crystal; symmetry; system; theory; remark; result
K2Y4Sn2S11; P4/ncc; -; r2SCAN+rVV10 shifted to the HSE06 gap; -; "n_o(589 nm) 2.37; RI at 589 nm (along c) 2.40"
RbPbMnCl₅; C2/c; -; r2SCAN+U+rVV10; -; "hole mass parallel to the c-axis 0.85 m₀; hole effective mass along a* 6.3 m₀; b-axis hole mass m_h,b 12 m₀"
MgZn2-type Li₂Ca; -; -; r2SCAN; -; product of resistivity and electron mean free path along the least favourable axis 18.0 ×10⁻¹⁶ Ω m²
Rb₃BaZn₂F₉; P3̄m1; -; r2SCAN; -; "energy above the hull (EAH) 60 meV per atom; atomisation energy per atom 4.06 eV/atom; density 4.50 g cm⁻³"
half-Heusler LiMgBi; F-43m; -; r2SCAN+rVV10; -; "average QTAIM atomic volume of Li 4.2 Å³; average QTAIM atomic volume of Mg 8.5 Å³; average QTAIM atomic volume of Bi 64.2 Å³"
TlAgVI6; C2; -; r2SCAN+U+rVV10; -; total magnetic moment per atom 0.00 Bohr magnetons per atom
CsSbF6; R-3; -; r2SCAN; -; heat of formation -2.80 eV/atom
Sr₃PdIrO₆; C2/c; -; r2SCAN; -; "mean-field ordering temperature 15 K; Weiss temperature -11 K; energy span of the magnon dispersion 9.3 meV; fastest spin-wave speed 5.8 km s⁻¹"
CeNpS4; P4/mmm; 237Np Mössbauer spectrum; r2SCAN; -; Np Mössbauer shift δ (w.r.t. NpAl₂) 3 mm/s
NaBiF4; P4/mmm; -; r2SCAN; -; E(VB) − E(VB−1) 1.17 eV
Y₂CuB₂; Cmmm; -; r2SCAN; metallic, and in good metals electrons carry most of the heat; "bulk/shear modulus ratio 1.87; longitudinal wave velocity 5.57 km s⁻¹; v_t 3.11 km s⁻¹; average sound speed v_avg 3.46 km s⁻¹; Debye temperature T_D 409 K; minimum lattice thermal conductivity 1.0 W/mK"
Tl₂PmSmSe₄; P2/m; -; r2SCAN+rVV10; 4f levels left out; "energy above the hull (EAH) 0.0 meV per atom; density 7.11 g cm⁻³; DFT+SOC formation energy -1.562 eV/atom"
HfZr₂TiO; P4/mmm; -; r2SCAN; -; "Bader partial charge averaged over Hf sites -0.38 e; Bader partial charge averaged over Zr sites 0.65 e; Bader partial charge averaged over Ti sites 0.60 e; Bader partial charge averaged over O sites -1.53 e"
CaCo3O(PO4)3; P21/m; -; r2SCAN+U shifted to the HSE06 gap; -; "calculated energy difference ΔE (absorption onset minus band gap) 0.06 eV; direct absorption onset at α = 10 μm⁻¹ 2.93 eV; absorption coefficient at 589 nm from direct transitions 0.00 per μm; ideal solar cell efficiency for a 0.5 μm thick absorber with direct absorption only 14.8 %"
ErBe₁₃; Fm3̄c; -; r2SCAN; -; 5d-projected local density of states at the Fermi level per eV per erbium atom 0.55
SrPtBi₂; Cmmm; -; r2SCAN+rVV10; -; D(E_F) 0.17 per eV per atom
CoTh₂Br₂; C2/m; -; r2SCAN+rVV10; -; "abs. cross section per particle volume (small sphere in water, 400–700 nm) 13 μm²/μm³; abs. cross section per particle volume (small sphere in water, 700–1350 nm) 7.7 μm²/μm³"
MgNbNi₂; P4/mmm; -; r2SCAN; -; "L* 78; a* value 6; CIE b* 5; metric chroma C*_ab 7"
KPb2NpO6; C2/m; -; r2SCAN; -; "electric field gradient (EFG) V_zz at neptunium nuclei 89.6 ×10²¹ V/m²; η_Q(Np) 0.53"
LaZnGe; P6₃/mmc; -; r2SCAN; -; "Bader partial charge averaged over La sites 1.48 e; Bader partial charge averaged over Zn sites -0.29 e; Bader partial charge averaged over Ge sites -1.19 e"
YFe2B2; I4/mmm; -; r2SCAN; -; "plasma energy ħω_p 3.43 eV; Fermi velocity v_F (rms) 4.07 ×10⁵ m/s; electrical resistivity times electron MFP 20.4 ×10⁻¹⁶ Ω m²; plasma frequency along the direction where it is lowest 3.30 eV; plasma frequency along the direction where it is highest 3.67 eV; ρ × λ (best axis) 19.5 ×10⁻¹⁶ Ω m²"
LaPt₃B; P4mm; -; r2SCAN; -; "elastic stiffness C11 248 GPa; elastic stiffness C12 152 GPa; elastic stiffness C13 133 GPa; elastic stiffness C33 253 GPa; elastic stiffness C44 56.8 GPa; elastic stiffness C66 103 GPa"
NaAlSe₂; C2/c; -; r2SCAN with spin–orbit coupling; -; "energy separation of the spin-split valence bands 0.00 meV; linear-in-k valence-band spin-splitting parameter 0.00 eV Å; magnitude of the conduction-band spin splitting 0.00 meV; coefficient α of the linear-in-k spin splitting in the conduction band 0.00 eV Å"
6H-perovskite LiBa₃Ir₂O₉; -; -; r2SCAN; -; "average QTAIM atomic volume of Li 3.0 Å³; average QTAIM atomic volume of Ba 22.2 Å³; average QTAIM atomic volume of Ir 10.8 Å³; average QTAIM atomic volume of O 12.9 Å³"